Computed values

Compound; Symmetry; Case; Theory; Remark; Result
H-passivated Si(100)-2×1 surface made up of H–Si–Si–H dimers; -; "band of the symmetric Si-O stretch of O bonded to C and Si (the higher in wavenumber of 2 such; one mode per cell) at the reacting site after the step Si-H* + SiPh(OMe)3 → Si-SiPh(OMe)2* + MeOH, 1.2 nm² cell"; r²SCAN+rVV10; "not checked against measurements; the product may have lower forms"; infrared intensity per cell for polarization perpendicular to the surface 2.7 km/mol
ordered Ga0.75Al0.25P; P-43m; Ba-on-Ga substitution, an ordered alloy; DD-RSH-CAM; -; "shortest Ba–P bond length, q = +1 2.82 Å; off-center displacement of Ba (charge state +1) 0.86 Å; shortest Ba–P bond length, q = 0 2.83 Å; off-center displacement of Ba (charge state 0) 0.78 Å; shortest Ba–P bond length, q = -1 2.86 Å; off-center displacement of Ba (charge state -1) 0.53 Å"
β-Si3N4 (0001) surface without adsorbates; -; "surface N atom (bonded to 2 Si, and to Hf of the adsorbate; 0.2 Å below the adsorbate-free surface's top heavy atom; one of 3 alike) beside intact adsorbed HfCp(NMe2)3, coverage 0.67 per nm²"; r²SCAN ΔSCF on r²SCAN+rVV10 geometries; "its lab check passed, but had no case like this; the surface is metastable, as it has a lower form; partly dissociated, with a bond stretched by over 18%; at best metastable, as a reacted form is lower"; "BE(N 1s) relative to E_vac of the surface prior to adsorption (single-line experimental calibration) 401.95 eV; XPS chemical shift of N 1s from the substrate component -0.69 eV; initial-state contribution to the N 1s core-level shift relative to the substrate peak -0.31 eV; relaxation contribution to the N 1s chemical shift with respect to the substrate peak -0.38 eV"
gaseous CuCp(C2H4); -; name: (cyclopentadienyl)(ethylene)copper; binary-encounter-Bethe (BEB) theory on G0W0 levels//ωB97X-D3(BJ); not checked against measurements; "total electron-impact ionization cross section Q_ion(8 eV) 0.114 Å²; total electron-impact ionization cross section Q_ion(10 eV) 0.788 Å²; total electron-impact ionization cross section Q_ion(12 eV) 1.70 Å²; total electron-impact ionization cross section Q_ion(15 eV) 3.78 Å²; total electron-impact ionization cross section Q_ion(20 eV) 7.84 Å²; total electron-impact ionization cross section Q_ion(30 eV) 14.1 Å²"
amorphous In-Ga-Zn-O (In:Ga:Zn = 1:2:1); -; "O atom (bonded to 1 In and 2 Ga; 3.00 Å from the defect) at an O vacancy (charge 0; the missing O was bonded to 1 In and 2 Ga; nearest metals Ga at 1.5 Å, Ga at 1.6 Å, In at 2.3 Å, Zn at 2.9 Å and Zn at 2.9 Å)"; LAK on r²SCAN geometries; "such values missed their lab check; a learned potential made the glass"; C_Q(¹⁷O) 5.22 MHz
luzonite Ga0.75Al0.25As; P-43m; Y-on-Ga substitution, an ordered alloy; DD-RSH-CAM; -; only stable charge state 0.00 e
solid Cr(C5H5)(CO)3H; -; molecular crystal, space group P21/c, 4 formula units per primitive cell; rev-vdW-DF2; -; "average Cr–C bond length 2.057 Å; intermolecular d_min(H···H) 1.64 Å; smallest intermolecular O–H separation 2.37 Å; smallest intermolecular O–C separation 3.18 Å; smallest intermolecular Cr–C separation 4.29 Å"
SiO2 on (11-20) 4H-SiC; -; "Si atom (bonded to 4 C at 1.87 to 1.95 Å; 3.0 Å from the defect's centre; 3.8 Å into the 4H-SiC from the interface) at a Si vacancy (charge -1; spin moment 1 μB; 2.2 Å into the 4H-SiC from the interface) in a stack"; PBEsol ΔSCF on HSE06 geometries; "atoms' shifts narrowly missed their lab check; one small model of the interface; includes a wider rearrangement of the stack; atoms move off their sites; the frozen core made Si's shifts 12% too large in test molecules"; "Si 2p binding energy shift due to initial-state effects, relative to the line averaged over the 4H-SiC interior before the defect is introduced -0.31 eV; screening term in ΔE_B(Si 2p), with the mean line inside the defect-free 4H-SiC taken as zero 0.00 eV"
homogeneous gas-phase protolytic reaction between Hf(NH2)3F and NH3 producing Hf(NH2)4 and HF; -; -; PW6B95-D3(BJ)//ωB97X-D3(BJ); the same calculation in ωB97M-V missed its lab check on transition metals' reaction enthalpies; enthalpy change from reactants to products at 298 K 124.5 kJ/mol
elementary step SiH3N(CH3)2* → SiH2N(CH3)2* + H* on TaSi2(10-12) (Si termination) with CH3 pre-adsorbed at 7.9 per nm²; -; 1.53 nm² cell; rev-vdW-DF2; "the layer has a lower arrangement that the search missed; the surface itself rearranges"; "transition-state Si–H bond length for the bond being broken 2.12 Å; magnitude of the imaginary vibrational wavenumber at the saddle point, slab kept rigid 339 1/cm; Q_ads^TS (Bader, net) -0.80 e; E_ZPE(TS) − E_ZPE(IS) 0.01 eV"
reaction Rh(C2H4)2(Cp)* → Rh(C2H4)2* + (Cp)* on Rh(111) precovered with 5.1 H per nm²; -; 1.57 nm² cell; harmonic transition-state theory on rev-vdW-DF2; "this method missed its lab check on clean surfaces' barriers; the path may rise further; any barrier to entering the layer is left out; only an estimate, as no saddle converged; may be too fast, as any rise to the separated fragments isn't counted"; log10 of the reactive sticking coefficient at 300 °C, neglecting site blocking by the layer 0.0
distorted, bare (100) slab of cubic TaN; -; "C atom (bonded to 3 H and Si; one of 3 alike) of intact adsorbed SiHMe3, coverage 0.65 per nm²"; PBEsol ΔSCF on r²SCAN+rVV10 geometries; "not checked against measurements; the thin slab distorts; the surface is metastable, as it has a lower form; the slab is probably too thin, so it may be 0.4 eV off; at best metastable, as a reacted form is lower; the hole is probably overscreened in this small cell"; core-level C 1s binding-energy shift (relative to C bonded to 3 H and Si in gaseous SiHMe3, after adding the adsorbate-free surface's work function) -1.15 eV
conversion of [Au(C2H3O2)(H2O)] to [Au(C2H3O2)2]⁻ in water by uptake of one C2H3O2⁻ anion and loss of H2O; -; ligand, in any protonation state: acetate; LC-ωPBE-D3(BJ)/SMD//B3LYP-D4 with no outer waters; "the same calculation in ωB97M-V/SMD missed its lab check; the method's mean absolute error on like measurements is 10.4 log units"; log K for binding at 25 °C 7.4
(-111)-oriented monoclinic HfO2 after surface hydroxylation (2.3 × 10¹⁴ terminal and 2.3 × 10¹⁴ bridging OH groups/cm²); -; "Hf atom (in C8H19HfO3; bonded to 3 O, and to 2 O of the surface) of the adsorbed product of the step O-Hf(OtBu)3* + H2O → O-Hf(OH)(OtBu)2* + tBuOH (earlier: Hf(OtBu)4 binds at O-H and loses OtBu as tBuOH), coverage 0.76 per nm²"; r²SCAN+rVV10; the product may have lower forms; "shortest Hf–O bond 1.94 Å; largest bond length d(Hf–O) 2.07 Å; length of the shortest bond from hafnium to surface oxygen 1.91 Å; longest Hf–O bond length to the surface 2.14 Å; Δz above the uppermost heavy atom of the adsorbate-free surface 0.8 Å"
amorphous In-Ga-Zn-O (In:Ga:Zn = 2:1:2); -; "O atom (bonded to 2 In and 2 Zn; 3.80 Å from the defect) at an O vacancy (charge 0; the missing O was bonded to 1 Ga and 3 Zn; nearest metals Zn at 1.2 Å, Ga at 1.9 Å, Zn at 2.3 Å, Zn at 2.6 Å and Zn at 3.6 Å)"; LAK on r²SCAN geometries; "such values missed their lab check; a learned potential made the glass"; C_Q(¹⁷O) -1.21 MHz
amorphous In-Ga-Zn-O (In:Ga:Zn = 1:1:2); -; O atom (neighbours Ga at 1.84 Å (which has 4 O), Ga at 1.88 Å (4 O), Zn at 2.06 Å (4 O), Zn at 2.44 Å (4 O)), defect-free, quenched sample 5, 1 eV broadening, energy scale calibrated to ZnO's measured peak; LAK with a full core hole on r²SCAN geometries; "such values missed their lab check; a learned potential made the glass"; "O K-edge onset energy (σ = 0.25 Mb) 532.93 eV; O K-edge XAS intensity-weighted average energy (IWAE, 528–548 eV) 538.43 eV; energy of the sole O K-edge XANES peak 535.1 eV"
gaseous SeH(NEt2)⁻; -; doublet, in loosely held pieces, anion of: (diethylamido)hydridoselenium; ωB97X-D3(BJ); -; "distance between the closest pair of selenium and hydrogen atoms 1.472 Å; Se–N distance 4.325 Å"
wurtzite CdS (P63mc) with Cl on 6.25% of the S sites (1.2×10²¹ cm⁻³); -; periodic array of neutral dopants, at the undoped r2SCAN+rVV10 lattice, no spin-orbit coupling; HSE06 on r²SCAN geometries; not checked against measurements; "v_doped/v_undoped (band velocity at the Fermi surface, supercell folding corrected) 1.01; spectral weight of the unfolded band at the Fermi surface 94 %; Cl band character at E_F 4.3 %; projected weight of the undoped band on the atom to be replaced, at the Fermi surface 3.4 %"
Si-Ge bond breaking by OH⁻(aq) in SiGe modeled as a SiF3-Ge(SiH3)3 cluster; -; 3 further explicit waters, etchant at 1 mol/L, associative path; ωB97M-V/C-PCM//B3LYP-D4; "this method missed its lab check; no saddle was found, so a constrained structure stands in for it"; ΔG‡(TS1) vs. separated reactants (Si–O formation + H transfer, 25 °C) 38.6 kJ/mol
thermal ALD of CuAl on Al/Cu-terminated η2-CuAl(001) (axes b < c < a) from Cu(hfac)(cod), then AlH(CH3)2; -; doses: 10 Pa for 2 s then 100 Pa for 10 s, with 5 s purges, cod: 1,5-cyclooctadiene, hfac: hexafluoroacetylacetonate; a mean-field microkinetic model on r²SCAN+rVV10//rev-vdW-DF2 (worse than guessing on published processes); "this model missed its lab check; the precursor already loosens a ligand as it lands; the model has no sink for the precursor's carbon, so any that stays limits growth; some by-products' volatility is assumed; saturation is unsure, as dense layers rebuild the surface; no growth of CuAl, with solid Al2O3 favoured; that may be false, as this functional puts deposition too far uphill; the co-reactant alone keeps depositing its own metal"; "net number of Al atoms deposited per unit area per cycle at 200 °C 0.0066 atoms/nm²; net number of Cu atoms deposited per unit area per cycle at 200 °C 0.00 atoms/nm²"
the reaction MoCl5* + H* → MoCl4* + HCl* on Mo(321) precovered with 10.8 H per nm²; -; 1.11 nm² cell; rev-vdW-DF2; "this method missed its lab check on clean surfaces' barriers; it may split as it lands; the barrier may be far too high, as the path may not begin at the reactant's lowest pose; the layer rearranges into a higher form than its reference, and a lower one may exist; the path's real top is probably higher; only an estimate, as no saddle converged"; E_TS − E_IS, with the reactants adsorbed separately as the initial state 2.10 eV
amorphous In-Zn-O with In:Zn = 1:1; -; O atom (bonded to 4 In at 2.21 to 2.30 Å), defect-free, quenched sample 5; LAK on r²SCAN geometries; "such values missed their lab check; a learned potential made the glass"; C_Q(¹⁷O) -1.87 MHz
α-alumina; R-3c; H-Ga pair (H_i–Ga_Al), net spin 0 μB at charge +1 and 1 μB at charge 0, in a metastable form at charge +1; DFT (r2SCAN); "one charge is never the lowest (negative U); such values missed their lab check"; E_rel (q = +1, from the q = 0 geometry) 3.98 eV
reaction Ir(CH2CH)(C2H4)(acac)* → Ir(CH2CH)(acac)* + C2H4* on Ir(100); -; acac: acetylacetonate; RPBE//rev-vdW-DF2; DFT didn't follow the whole path; activation barrier relative to the adsorbed reactant 0.64 eV